DFT results

At the MACE-MPA-0 (machine-learned potential) level, Cu4SnSiO8 in I-4 shows a cell volume per atom of 12.5 Å³/atom.